{"formula": "AlBN2", "sg": "Pmma", "case": "at 4.5 GPa", "xc": "GW (G0W0 from PBE)", "calculated bandgap [eV]": 3.44}
{"formula": "Pb3S2Se", "sg": "P-3m1", "xc": "DFT (LDA)", "calculated bandgap [eV]": 0.22}
{"formula": "La3GeN3O2", "sg": "Fmm2", "xc": "HSE06@PBE", "calculated bandgap [eV]": 3.29}
{"formula": "HfTi3O8", "sg": "Cmmm", "case": "+1.5% uniaxial strain along [010]", "xc": "HSEsol", "calculated bandgap [eV]": 3.41}